Calculated properties

Crystal & Space group & Method & Mean atomic volume [Å^3/atom] \\
\hline
DyMgSn & I4/mmm & r2SCAN+rVV10 & 25.1 \\